Simulation summary

In3SbSe2 in I4/mmm | r2SCAN+rVV10 | lowest formation energy of an AB + BA antisite defect pair: 0.94 eV